CH3-terminated amorphous SiO2 (4.1 Si-CH3 nm⁻²), C atom (in a molecule with no bond to the surface; bonded to 3 H and N; one of 6 alike) of intact adsorbed ZrCp(NMe2)3, surface coverage 0.69 nm⁻² by HSE06 ΔSCF on r²SCAN+rVV10 geometries (remark: its lab check passed, but had no case like this; one small patch, and a learned potential made the glass) → C 1s binding energy (referenced to the vacuum level of the adsorbate-free surface, calibrated to one measured line) 289.93 eV
O(2×2)/Ru(0001) surface with hcp-site O at 1/4 ML coverage, C atom (bonded to H, 2 C and Ru, and to Ru of the surface) of intact adsorbed RuCp2, surface coverage 0.99 nm⁻² by r²SCAN ΔSCF on r²SCAN+rVV10 geometries (remark: its lab check passed, but had no case like this) → binding energy Eb of the carbon 1s level with respect to the Fermi energy after calibration to one experimental line 284.50 eV